First-principles data

formula & system & method & remark & result \\
\hline
reaction Co(iPr-dad)2* → Co(CH3CH(CH3)NCHCNCH(CH3)CH3)(iPr-dad)* + H* on Si-terminated CoSi2(111) precovered with 6.1 H per nm² & 1.49 nm² cell, iPr-dad: 1,4-diisopropyl-1,4-diazabutadiene & harmonic transition-state theory on r2SCAN+rVV10//rev-vdW-DF2 & the same calculation in rev-vdW-DF2 missed its lab check on clean surfaces' barriers; may be too fast, as any rise to the separated fragments isn't counted & log10 of the forward rate constant in s⁻¹ (200 °C) -1.9; log10 of the forward rate constant in s⁻¹ (300 °C) 0.7; log10 of the forward rate constant in s⁻¹ (400 °C) 2.4 \\
elementary step SiH3OCH3(ad) → CH3O(ad) + SiH3(ad) on HfSi(210) terminated by Si atoms (axis order b < c < a) & - & harmonic transition-state theory on r2SCAN+rVV10//rev-vdW-DF2 & the same calculation in rev-vdW-DF2 missed its lab check on barriers & log10 of the forward rate constant in s⁻¹ (200 °C) 10.0; log10 of the forward rate constant in s⁻¹ (300 °C) 10.5; log10 of the forward rate constant in s⁻¹ (400 °C) 10.8; log10 of the backward rate constant in s⁻¹ (300 °C, per site at unit coverages) 8.2; log10 of the reaction probability per collision from the gas (300 °C) 0.0 \\
reaction Al(dmap)Cl* → AlCl* + dmap* on Al-terminated NiAl(100) & dmap: 1-dimethylamino-2-propoxide & harmonic transition-state theory on r2SCAN+rVV10//rev-vdW-DF2 & the same calculation in rev-vdW-DF2 missed its lab check on barriers; DFT didn't follow the whole path & log10 of the forward rate constant in s⁻¹ (200 °C) 3.4; log10 of the forward rate constant in s⁻¹ (300 °C) 5.1; log10 of the forward rate constant in s⁻¹ (400 °C) 6.3; log10 of the backward rate constant in s⁻¹ (300 °C, per site at unit coverages) 3.4 \\
HCOOH* → COOH* + H* on Mo(110), 1.1 C6H5CH3 per nm² precoverage & 1.75 nm² of surface per periodic cell & harmonic transition-state theory on r2SCAN+rVV10//rev-vdW-DF2 & the same calculation in rev-vdW-DF2 missed its lab check on clean surfaces' barriers; the barrier may be too high, as the path starts above the reactants' lowest state & log10 of the forward rate constant in s⁻¹ (200 °C) 10.9; log10 of the forward rate constant in s⁻¹ (300 °C) 11.4; log10 of the forward rate constant in s⁻¹ (400 °C) 11.8; log10 of the backward rate constant in s⁻¹ (300 °C, per site at unit coverages) 4.7 \\
the reaction CO2* → CO* + O* on Al-terminated D023-ZrAl3(110) & - & harmonic transition-state theory on optB88-vdW//rev-vdW-DF2 & the same calculation in rev-vdW-DF2 missed its lab check on barriers & log10 of the forward rate constant in s⁻¹ (200 °C) 11.8; log10 of the forward rate constant in s⁻¹ (300 °C) 12.0; log10 of the forward rate constant in s⁻¹ (400 °C) 12.2; log10 of the backward rate constant in s⁻¹ (300 °C, per site at unit coverages) 0.1; log10 of the reaction probability per collision from the gas (300 °C) 0.0 \\
CO* → C* + O* on Rh(100) & - & harmonic transition-state theory on rev-vdW-DF2 & this method missed its lab check on barriers & log10 of the forward rate constant in s⁻¹ (200 °C) -8.6; log10 of the forward rate constant in s⁻¹ (300 °C) -5.0; log10 of the forward rate constant in s⁻¹ (400 °C) -2.5; log10 of the backward rate constant in s⁻¹ (300 °C, per site at unit coverages) -2.8; log10 of the reaction probability per collision from the gas (300 °C) -2.7 \\
reaction Ir(MeCp)(chd)* → Ir(chd)* + (MeCp)* on Ir(111) precovered with 7.4 O per nm² & 1.61 nm² cell, chd: 1,3-cyclohexadiene & harmonic transition-state theory on rev-vdW-DF2 & this method missed its lab check on clean surfaces' barriers; an adsorbed state may be short-lived; the path may rise further; only an estimate, as no saddle converged; may be too fast, as any rise to the separated fragments isn't counted & log10 of the forward rate constant in s⁻¹ (200 °C) 2.8; log10 of the forward rate constant in s⁻¹ (300 °C) 4.6; log10 of the forward rate constant in s⁻¹ (400 °C) 5.8 \\
decomposition of surface-bound HCOO to surface-bound CO2 and hydrogen adatom on Pt(111) & - & harmonic transition-state theory on RPBE//rev-vdW-DF2 & - & log10 of the forward rate constant in s⁻¹ (200 °C) 2.8; log10 of the forward rate constant in s⁻¹ (300 °C) 4.6; log10 of the forward rate constant in s⁻¹ (400 °C) 5.9; log10 of the backward rate constant in s⁻¹ (300 °C, per site at unit coverages) -6.1 \\
the reaction SiBr3* → SiBr2* + Br* on Mo/Si-terminated tetragonal MoSi2(110) & - & harmonic transition-state theory on r2SCAN+rVV10//rev-vdW-DF2 & the same calculation in rev-vdW-DF2 missed its lab check on barriers & log10 of the forward rate constant in s⁻¹ (200 °C) 10.9; log10 of the forward rate constant in s⁻¹ (300 °C) 11.1; log10 of the forward rate constant in s⁻¹ (400 °C) 11.3; log10 of the backward rate constant in s⁻¹ (300 °C, per site at unit coverages) 7.6 \\
HCO* → CH* + O* on the Al-terminated Ni2Al3(10-11) surface & - & harmonic transition-state theory on RPBE//rev-vdW-DF2 & - & log10 of the forward rate constant in s⁻¹ (200 °C) 6.3; log10 of the forward rate constant in s⁻¹ (300 °C) 7.6; log10 of the forward rate constant in s⁻¹ (400 °C) 8.5; log10 of the backward rate constant in s⁻¹ (300 °C, per site at unit coverages) -10.7 \\
(CH3)2NNH2* → N(CH3)2* + NH2* on CH3/Ru(0001) (CH3 precoverage = 5.9 nm⁻²) & 1.02 nm² of surface per periodic cell & harmonic transition-state theory on rev-vdW-DF2 & this method missed its lab check on clean surfaces' barriers; may be too fast, as any rise to the separated fragments isn't counted & log10 of the forward rate constant in s⁻¹ (200 °C) 7.6; log10 of the forward rate constant in s⁻¹ (300 °C) 8.4; log10 of the forward rate constant in s⁻¹ (400 °C) 8.9 \\
the reaction HfCpNCl2* → HfCpNCl* + Cl* on Hf/N-terminated HfN(100) & - & harmonic transition-state theory on rev-vdW-DF2 & this method missed its lab check on barriers & log10 of the forward rate constant in s⁻¹ (200 °C) 11.5; log10 of the forward rate constant in s⁻¹ (300 °C) 11.7; log10 of the forward rate constant in s⁻¹ (400 °C) 11.8; log10 of the backward rate constant in s⁻¹ (300 °C, per site at unit coverages) 8.9 \\